First-principles data

Q: What does r²SCAN give for Bi14Mo5O36 in C2?
A: The number of electrons in occupied 6s states per Bi atom is 1.8, the centroid of the occupied Bi 6s PDOS (E<sub>VBM</sub> = 0) is -7.91 eV, the number of electrons in occupied 6p states per Bi atom is 1.3, the centroid of the occupied Bi 6p PDOS (E<sub>VBM</sub> = 0) is -3.39 eV, the number of electrons in occupied 4d states per Mo atom is 3.4 and the centroid of the occupied Mo 4d PDOS (E<sub>VBM</sub> = 0) is -4.34 eV.